Computed values

Be₂ZnSe₃(010) surface (Cc), 16.9 Å thick film by HSEsol -> theoretical Eg 3.3 eV
MgCuP (P63mc), (11-20) surface, 9.9 Å film by HSE12s (remark: doubtful: the cells may differ in a second way, such as a distortion that only some of them made, so their differences needn't come from the stated change) -> theoretical Eg 1.3 eV
Nb4AuSiC2 (P-6m2), (11-20) surface, 6.3 Å film by DFT-HSE06 -> theoretical Eg 0.0 eV
AuInTe₂ (I4̄2m) by DFT-HSE06 -> theoretical Eg 1.8 eV
Pt₅In, film with its surfaces parallel to the (010) planes, about 12 Å thick, with silver in place of the outermost platinum by HISS -> theoretical Eg 0.0 eV
K₃ScH₆ (C2/m) by GW (G0W0 from r²SCAN) -> theoretical Eg 6.1 eV
Au₄In₃SbO₈ (R3̄m) by DFT-HSE06 -> theoretical Eg 2.3 eV
InAl₃AsSb₃(010) surface (Cm), 6.5 Å thick film by HSEsol -> theoretical Eg 0.6 eV
InClBr₂ (C2), two-dimensional (2D) nanosheet, 2-layer stack by HSE06+D3 -> theoretical Eg 4.3 eV
VNi2Zn (P4/mmm), (110) surface, 7.2 Å film by DFT-HSE06 -> theoretical Eg 0.0 eV
BaSrBi₂Cu₂S₆ (Amm2) by DFT-HSE06 (remark: doubtful: the k-points may have missed a band edge, or a crossing of bands) -> theoretical Eg 2.5 eV
CuBO₂(110) surface (I4̄2d), 15.2 Å thick film by DFT-HSE06 -> theoretical Eg 3.0 eV